Simulation summary

GaAs, Ta interstitial defect, net spin 3 μB at charge +2 and 2 μB at charge +1 / HSE06 (remark: such barriers missed their lab check, and real ones can be far lower) / Marcus electron-capture barrier, q = +2: 0.09 eV / classical hole capture barrier at charge +1 from the configuration coordinate diagram: 0.76 eV / activation barrier for capture of a hole at charge +1, Marcus model: 0.61 eV
beta-Ga2O3, Ga vacancy defect next to Hf at the Ga position, on the Ga site with 4 O neighbours at a mean 1.84 Å and the Ga site with 4 O neighbours at a mean 1.84 Å, net spin 1 μB at charge -1 and 0 μB at charge -2, in a metastable form at charge -1 / r²SCAN (remark: it has rearranged away from the named sites; one charge is never the lowest (negative U); from an extrapolated curve; such barriers missed their lab check, and real ones can be far lower) / Marcus electron-capture barrier, q = -1: 0.64 eV
m-HfO2, H interstitial defect next to Ti at the Hf position, net spin 0 μB at charge -1 and 1 μB at charge -2, in a metastable form at charge -2 / r²SCAN (remark: one charge is never the lowest (negative U); the pair isn't bound at some charges; the host also self-traps holes; from an extrapolated curve; such barriers missed their lab check, and real ones can be far lower) / activation barrier for capture of a hole at charge -2, Marcus model: 2.14 eV
wurtzite AlN [P63mc], Zn on Al's site next to a vacancy of Al, net spin 3 μB at charge -1 and 2 μB at charge -2 / HISS (remark: the spin is unsure; the pair isn't bound at some charges; the carrier changes its orbital on the way; such barriers missed their lab check, and real ones can be far lower) / activation barrier for capture of a hole at charge -2, Marcus model: 1.12 eV